Computed values

half-Heusler GeInLi in No. 216 | r2SCAN | Im ε_inter at ħω = 0.5 eV: 3.5 | Im ε_inter at ħω = 0.75 eV: 5.2 | Im ε_inter at ħω = 1 eV: 8.5 | Im ε_inter at ħω = 1.25 eV: 12 | Im ε_inter at ħω = 1.5 eV: 17 | Im ε_inter at ħω = 2 eV: 18
C2ReSm2 in No. 62 | r2SCAN | Im ε_inter at ħω = 0.5 eV: 29 | Im ε_inter at ħω = 0.75 eV: 24 | Im ε_inter at ħω = 1 eV: 19 | Im ε_inter at ħω = 1.25 eV: 19 | Im ε_inter at ħω = 1.5 eV: 19 | Im ε_inter at ħω = 2 eV: 14
GaGe4Ni3Sr2 in No. 115 | r2SCAN | Im ε_inter at ħω = 0.5 eV: 71 | Im ε_inter at ħω = 0.75 eV: 37 | Im ε_inter at ħω = 1 eV: 33 | Im ε_inter at ħω = 1.25 eV: 19 | Im ε_inter at ħω = 1.5 eV: 14 | Im ε_inter at ħω = 2 eV: 13
Co6Ge6Mg in No. 191 | r2SCAN | Im ε_inter at ħω = 0.5 eV: 28 | Im ε_inter at ħω = 0.75 eV: 18 | Im ε_inter at ħω = 1 eV: 18 | Im ε_inter at ħω = 1.25 eV: 23 | Im ε_inter at ħω = 1.5 eV: 20 | Im ε_inter at ħω = 2 eV: 14
As2BiS3Y6 in No. 12 | r2SCAN | Im ε_inter at ħω = 0.5 eV: 47 | Im ε_inter at ħω = 0.75 eV: 11 | Im ε_inter at ħω = 1 eV: 5.5 | Im ε_inter at ħω = 1.25 eV: 3.3 | Im ε_inter at ħω = 1.5 eV: 2.6 | Im ε_inter at ħω = 2 eV: 3.9
ScMg8Pd6 in R-3 | r2SCAN | Im ε_inter at ħω = 0.5 eV: 101 | Im ε_inter at ħω = 0.75 eV: 52 | Im ε_inter at ħω = 1 eV: 33 | Im ε_inter at ħω = 1.25 eV: 23 | Im ε_inter at ħω = 1.5 eV: 15 | Im ε_inter at ħω = 2 eV: 10
HfIn in P4/mmm | r2SCAN | Im ε_inter at ħω = 3 eV: 16 | Im ε_inter at ħω = 5 eV: 12
PdPu in No. 62 | r2SCAN | Im ε_inter at ħω = 3 eV: 12 | Im ε_inter at ħω = 5 eV: 7.9